1. w-AlN, complex formed by a Ca dopant on an Al site and an Y dopant on an Al site, charge +1, spin 1, about Cs symmetry, nucleus: Al with 4 N at 1.86 to 1.90 Å, 1.9 Å from the atom with the most spin, mean of 2 alike: r2SCAN on HSE06 geometries (remark: the isotropic part lacks core polarization) isotropic ²⁷Al hyperfine coupling a -12.8 MHz, axial ²⁷Al hyperfine coupling b (A∥ = a + 2b) 0.32 MHz